DFT results

We ran r2SCAN+rVV10 on a surface Mo atom (bonded to O and 10 Mo, and to N of the adsorbate; 0.9 Å below the adsorbate-free surface's top heavy atom) beside reacted Ta(NMe2)5 (split into C8H24N4Ta (on Mo and O) and C2H6N (on Mo)) on Mo(110), with half a layer of O in threefold hollows (2×1) (coverage 0.89 per nm²) (remark: other products may be lower) and found that its internuclear distance of the molybdenum-oxygen bond is 2.16 Å, its shortest Mo–Mo bond length is 2.59 Å, its longest Mo-Mo bond distance is 3.28 Å and its Mo–N bond length to the adsorbate is 2.19 Å.
When hcp Ru(11-20) with one adsorbed F atom per cell (80 Å² surface cell) is calculated with r2SCAN + Boltzmann transport (remark: this method missed its lab check), the complement of the specularity parameter, 1 - p (0 for specular scattering) is 0.720, the dρ/d(1/t) per surface in the thick-film limit, averaged over transport directions is 5.54 μΩ cm nm, the excess resistivity × film thickness per surface, thick-film limit, for current flow along [0001] is 2.94 μΩ cm nm, the excess resistivity × film thickness per surface, thick-film limit, for current flow along [1-100] is 8.14 μΩ cm nm, the diffuse electron scattering cross section per defect is 7.3 Å² and the resistivity-thickness product increment from surface defects, per unit areal density (1 nm⁻²), referenced to the clean surface is 0.56 μΩ cm nm.
We ran transition-state theory with Eckart tunneling on ωB97M-V//ωB97X-D3(BJ) on the homogeneous gas-phase protolytic reaction between NbCl5 and H2O2 producing Nb(OOH)Cl4 and HCl (remark: this method missed its lab check on rates) and found that its log10 P_rxn (per collision, T = 100 °C, high-pressure limit) is -7.2, its log10 P_rxn (per collision, T = 200 °C, high-pressure limit) is -6.7, its log10 P_rxn (per collision, T = 300 °C, high-pressure limit) is -6.3 and its log10 P_rxn (per collision, T = 400 °C, high-pressure limit) is -6.0.
When CH3CC(a) → CH3C(a) + C(a) on the rhodium (111) surface is calculated with rev-vdW-DF2 (remark: this method missed its lab check), the intrinsic activation energy of the surface step, from the adsorbed reactant is 0.71 eV.
When an isolated system of one neutral palladium atom and one neutral cadmium atom (lowest electronic state found, classical scattering, repulsive part of the potential, vs. center-of-mass energy) is calculated with scalar-relativistic Hartree-Fock (remark: not checked against measurements), the cross section for momentum transfer at an energy of 100 eV is 5.34 Å², the cross section for momentum transfer at an energy of 300 eV is 3.38 Å², the cross section for momentum transfer at an energy of 1000 eV is 1.89 Å² and the cross section for momentum transfer at an energy of 3000 eV is 1.04 Å².
When As on Si's site next to N on O's site in α-quartz SiO2 (space group P3221) (charge +1, spin 1/2, about C1 symmetry, nucleus: N with 1 As at 1.76 Å and 1 Si at 1.76 Å, part of the defect and with the most spin) is calculated with r2SCAN on HSE06 geometries, the e²Qq/h (¹⁴N) is -5.19 MHz and the net spin within the atom's Voronoi cell is 0.860 electrons.
When a self-supporting film (orientation (110), thickness 0.61 nm) of cubic NiAl (space group Pm-3m) (3 atomic planes, ordered array of 8.6 F adatoms per nm² on the upper surface, at 300 K, current flow in the [001] direction) is calculated with r²SCAN (remark: not checked against measurements), the ballistic conductance per unit width at E − EF = -0.2 eV is 6.02 G₀/nm, the ballistic conductance per unit width at E − EF = -0.1 eV is 5.81 G₀/nm, the ballistic conductance per unit width at E − EF = +0.1 eV is 7.27 G₀/nm and the ballistic conductance per unit width at E − EF = +0.2 eV is 6.93 G₀/nm.
We ran r2SCAN+rVV10 on 3-atom Ni cluster on a free-standing MoS2 monolayer with 1/16 of the top-layer S atoms removed (lowest-energy flat-lying configuration) and found that its shortest Ni-Ni distance in the cluster is 2.35 Å, its d_min(S_surf) is 2.17 Å, its Bader charge transfer from the cluster to the support (positive when the cluster loses electrons) is 0.27 e, its Σm_Hirshfeld over the cluster atoms (spin only) is 0.0 Bohr magnetons and its binding energy of the cluster to the surface, relative to the free cluster in the same frozen geometry (positive if bound) is 7.19 eV.
We ran PBEsol (partly with r2SCAN force constants) + T-matrix and Boltzmann transport on hydrogen on a lattice site in diamond-cubic Ge (space group Fd-3m) (charge state -3, off-site H (interstitial–vacancy-like), free-carrier scattering neglected, defect concentration 1×10²⁰ cm⁻³) (remark: the same calculation in r2SCAN missed its lab check on dopants that give free carriers; rough, as its electronic state depends on the k-points; the host's gap nearly or wholly closes in this functional; rough, as an atom is too loosely held to be harmonic; sensitive to a small gap between the defect's levels) and found that its lattice thermal conductivity reduction at 300 K is 72 % and its excess thermal resistivity at 300 K is 51 m K/kW.
When interstitial H in the GeO2/Ge(001) interface region (6.3 Å into the Ge from interface 1, bonded to 2 Ge at charge +1, bonded to 1 Ge at charge -1, Fermi level at the VBM of Ge, against H2 molecules) is calculated with r²SCAN (remark: one site in one model; its depth differs with its charge; not checked against measurements), the E_form(q = -1) is 1.71 eV.
We ran scalar-relativistic r2SCAN on an isolated system of one neutral potassium atom and one neutral osmium atom (lowest electronic state found, unrestricted calculation) and found that its expectation value of the total spin-squared operator S² at r = 2.2 Å is 3.80 and its expectation value of the total spin-squared operator S² at r = 2.4 Å is 3.80.
When the gas-phase reaction TaCl5 + H2 → TaHCl4 + HCl is calculated with PBE0-D3(BJ) (remark: not checked against measurements), the reaction enthalpy at 298 K is 107.5 kJ/mol and the ΔS of reaction at T = 298 K and p = 1 bar is 39 J/(mol K).
We ran PBEsol on r2SCAN+rVV10 geometries on a free-standing HfO2 slab (parent phase: monoclinic P21/c, orientation: (-111), cation layers: 5) (-3% equibiaxial strain, adsorbate-free) (remark: not checked against measurements) and found that its surface energy (mean of both faces, relative to the equally strained crystal) is 1.06 J m-2, its E_rel (ref. bulk m-phase, P21/c, at zero strain) is 363.0 meV per cation, its bulk energy change from the unstrained monoclinic (P21/c) phase to the parent crystal at the slab's strain is 92.0 meV per cation and its abs(E_vac(top face) − E_vac(bottom face)) is 0.00 eV.
When Ag_4 on bare Si(100)-p(2×2) with tilted (buckled) dimers (most stable configuration found, no reaction with the surface) is calculated with PBEsol (remark: the same calculation in r2SCAN+rVV10 missed its lab check), the formation energy per atom relative to the bulk metal is 0.22 eV, the Eb = (E_slab + n E_atom − E_cluster/slab)/n is 2.87 eV and the reaction energy for dissociation into adsorbed fragments of 2 and 2 atoms is 0.66 eV.
We ran PBEsol on tetragonal SrNi2P2 (space group I4/mmm) (r2SCAN-optimized geometry) and found that its resistivity–mean free path product for transport along a, constant-λ approximation is 8.30 ×10⁻¹⁶ Ω m², its ρ₀λ product along c (constant mean free path approximation) is 21.8 ×10⁻¹⁶ Ω m² and its resistivity times electron mean free path (same λ for all states, from the directional mean of the conductivity) is 10.5 ×10⁻¹⁶ Ω m².
When R-stacked bilayer MoSe2 sliding from the AbA BcB to the AbA CaC configuration (strain: +4% biaxial, stacking order: bottom → top, anions: uppercase) is calculated with LDA (remark: the same calculation in r2SCAN+rVV10 missed its lab check), the width of a shear stacking boundary according to the Frenkel-Kontorova model is 2.89 nm.
We ran rev-vdW-DF2 on CHNH2 adsorbed on Si-terminated IrSi(011) (axes b < a < c) and found that its net adsorbate charge (Bader partitioning of the electron density) is -0.87 e, its ΔΦ upon adsorption (1 adsorbate per 1.57 nm²) is -0.61 eV and its highest unscaled harmonic adsorbate frequency ω_max is 3365 1/cm.
When a titanium-on-aluminum substitution in monoclinic YAl3N4 (space group Cm) (alloy with ordered site occupancy, 2a crystallographic site with 4 adjacent nitrogen atoms, 1.95 Å away on average) is calculated with r²SCAN, the net atomic charge of Ti from Bader analysis, defect charge state +1 is 2.03 e.
When an interstitial Ru solute atom in hydrogen-containing amorphous silicon nitride (SiN:H, 20% H) (0 charge state, average over supercells) is calculated with r²SCAN (remark: the glass is a bond-switching model; an electronic state is unsure), the atoms-in-molecules charge of Ru at the migration TS is 0.12 e, the total magnetisation at the diffusion saddle point is 0.5 Bohr magnetons, the nearest-neighbour distance of Ru at the migration saddle point is 1.69 Å and the host strain energy at the saddle point of the hop is 4.38 eV.
We ran r2SCAN ΔSCF on an O atom (neighbours Ga at 1.89 Å (which has 4 O), Zn at 2.11 Å (5 O), In at 2.15 Å (5 O), In at 2.54 Å (6 O); 2.41 Å from the defect) at interstitial H (charge -1; as H on metal; nearest metals Zn at 1.8 Å, Ga at 1.8 Å, In at 2.1 Å, In at 2.7 Å and Zn at 3.1 Å) in am-InGaZnO4 (remark: not checked against measurements; a learned potential made the glass; usually not the lowest form at this charge; without the cell's charged background, about 0.2 eV higher per unit of positive charge) and found that its O 1s chemical shift in binding energy, referenced to the average of all O sites in the defect-free film is -0.76 eV.
When the reaction [C2H3O2]* + AlMe2(OiPr) → Me* + [C2H3O2]AlMe(OiPr)* (AlMe2(OiPr) = isopropoxodimethylaluminium) at a full inhibitor layer of acetic acid (bound by AcOH + OH* → C2H3O2* + H2O; 5.4 per nm²) on amorphous Al2O3 with 7.2 OH per nm² (1.11 nm² cell) is calculated with r2SCAN+rVV10 (remark: one patch of a glass that a learned potential made; the reference layer relaxed to a lower form; the slab has a lower form), the smaller reactive Al-O separation at the transition state is 2.06 Å, the longer reacting Al–O bond distance at the saddle point is 3.44 Å, the smaller reactive C-Al separation at the transition state is 2.22 Å and the longer reacting C–Al bond distance at the saddle point is 2.23 Å.
When the complex formed by a phosphorus-on-nitrogen substitution and a fluorine interstitial in wurtzite GaN (global-minimum configuration found for each charge state) is calculated with HSE06 (remark: not checked against measurements), the variation in defect formation energy with Fermi level at the top of the valence band, charge state -1, isotropic volume change of -1.5% is 424 meV, the variation in defect formation energy with Fermi level at the top of the valence band, charge state -1, isotropic volume change of +1.5% is -412 meV, the ΔE_form (-2% biaxial strain, (001) plane, q = -1, EF at VBM) is 768 meV, the ΔE_form (+2% biaxial strain, (001) plane, q = -1, EF at VBM) is -876 meV, the change in defect formation energy at -1% strain under uniaxial stress along [100] for charge state -1, most favorable orientation, Fermi level at the VBM is 76 meV and the change in defect formation energy at +1% strain under uniaxial stress along [100] for charge state -1, most favorable orientation, Fermi level at the VBM is -172 meV.
We ran DD-RSH-CAM on a potassium interstitial in cubic diamond (C) (remark: the carriers may be the host's own; a lower state may be missing; a further charge may be stable; this method missed its lab check) and found that its maximum stable charge state is 1 e and its lowest stable defect charge state is 0.00 e.
When the reaction WCl4* → WCl3* + Cl* (further dissociation; following WCl5 → WCl4* + Cl*; the grafted W is bonded to four W of the surface) on bare W(110) facet (1.13 nm² surface cell) is calculated with rev-vdW-DF2//r2SCAN+rVV10 (remark: not checked against measurements), the reaction barrier is 0.01 eV.